First-principles data

formula & symmetry & case & method & r$_{min}$(Sb–Ge), charge state q = 0 [Å] & off-center displacement of Sb (charge state 0) [Å] & r$_{min}$(Sb–Ge), charge state q = -1 [Å] & off-center displacement of Sb (charge state -1) [Å] \\
\hline
ordered GeSe$_{0.75}$S$_{0.25}$ & P$\bar{1}$ & Sb dopant on a Se site, an ordered alloy, on the 2i site with 3 Ge neighbours at a mean 2.57 Å & HSE06 & 2.71 & 0.13 & 2.69 & 0.14 \\